Calculated properties

B-Nb$_2$O$_5$ in C2/c, #15, C$_{\mathrm{O}}$, 8f Wyckoff site, 2 Nb neighbours, mean distance 1.94 Å; DD-RSH-CAM; transition level ε(+/2-) measured down from the CBM 0.91 eV
cyclo[CH$_2$CH$_2$CH$_2$CH$_2$CH$_2$CH$_2$CH$_2$CH$_2$]* → cyclo[CH$_2$CH$_2$CH$_2$CH$_2$CH$_2$CH$_2$CH$_2$CH]* + H* on Pt(111); RPBE//rev-vdW-DF2 (remark: the reactant is unbound in this method, so this means little); activation energy from the adsorbed reactant 0.95 eV
wurtzite AlN with substitutional Zn (4.17% of cations) and substitutional O (4.17% of anions), stress-free, single Al$_{46}$Zn$_2$N$_{46}$O$_2$ special quasirandom structure, lowest-barrier path found without constraints for polarization reversal in 48 formula units; HSE06 on r2SCAN+rVV10 geometries (remark: not checked against measurements); switching barrier E$_b$ 86.8 meV per formula unit
Ti2AlN in P63/mmc, MAX-phase structure, in shear on (0001) along [2-1-10], other stresses relaxed; r²SCAN; length of the most stretched Ti–Al bond at 14% shear strain 3.131 Å; length of the most stretched Ti–Al bond at 15.4% shear strain 3.176 Å; length of the most stretched Ti–Al bond at 17.5% shear strain 3.248 Å; length of the most stretched Ti–Al bond at 21% shear strain 3.410 Å
wurtzite ZnS containing 8.33 at.% calcium relative to total cations, no applied stress, one quasirandom Zn$_{44}$Ca$_4$S$_{48}$ supercell, single-domain homogeneous reversal by way of the h-BN-type structure; r2SCAN+rVV10; cell volume per cation at the saddle point 40.23 Å³; c/a (TS) 1.456; computed energy band gap (at the transition state) 1.98 eV
InAs (F-43m) with Hg on 3.12% of the In sites (5.6×10²⁰ cm⁻³), periodic array of neutral dopants, at the undoped r2SCAN+rVV10 lattice, no spin-orbit coupling; TASK on r2SCAN geometries (remark: not checked against measurements); free holes per dopant 1
2H-AlN, (B$_{\mathrm{Al}}$–Hf$_{\mathrm{Al}}$) defect complex, minimum-energy configuration at every charge state; HSE06 (remark: not checked against measurements); min eig(P$_{ij}$), elastic dipole tensor, q = +1, E$_F$ − E$_{VBM}$ = 0 (positive for expansion) -5.9 eV; elastic dipole tensor, middle principal component, q = +1, E$_F$ at VBM, positive if the defect expands the lattice -4.0 eV; largest principal elastic dipole component, q = +1, Fermi level referenced to and set at the VBM (positive sign for lattice dilation) -0.9 eV
an extra Mn atom in amorphous Al2O3, mean over cells' lowest sites; r²SCAN (remark: not checked against measurements; a learned potential made the glass); transition level ε(3+/2+) measured from the VBM 0.62 eV
zinc-blende SiC, Re$_{\mathrm{Si}}$, defect conc. 1E20/cm3, q = +1, 2 unpaired e⁻, excl. free-carrier scattering; PBEsol (partly with r2SCAN force constants) + T-matrix and Boltzmann transport (remark: the same calculation in r2SCAN missed its lab check on dopants that give free carriers; the defect's scattering is probably a little low; leaves out scattering by the defect's spin or reorientation); κ$_{lat}$ at 300 K with the defect modeled as a pure force-constant perturbation 321 W/mK
an O vacancy near the interface of HfO2/SiO2 on Si(001), 0.9 Å into the amorphous HfO2 from interface 3, the second interface of SiO2 with HfO2, at a site bonded to 2 Hf + 1 Si; HSE06 (remark: one site in one model); net magnetic moment (spin only) in charge state +1 1 μB; shortest interatomic distance across the vacant site, Si-Hf, for charge state q = +1 3.49 Å; highest Hirshfeld atomic spin density, on Si, q = +1 0.53 μB
MgO in Fm-3m, vacancy of Mg, net spin 1 μB at charge -1 and 0 μB at charge -2; DD-r2SCAN (remark: from an extrapolated curve; such barriers missed their lab check, and real ones can be far lower); classical thermal barrier for hole capture from the 1D configuration-coordinate model, starting charge state -2 0.17 eV
α-GaN, (Cd$_{\mathrm{Ga}}$–Fe$_{\mathrm{Ga}}$) defect complex, charge 0, spin 2, about C1 symmetry, nucleus: Ga with 4 N at 1.93 to 1.95 Å, 3.23 Å from the atom with the most spin; DD-PBE0 on HSE06 geometries; ⁶⁹Ga quadrupolar coupling constant C$_Q$ 10.7 MHz; Voronoi spin population of the atom 0.016 electrons